DFT results

crystal; symmetry; method; ΔHf [eV/atom]
Hf2NbB4N; P63/mmc; r²SCAN; -1.17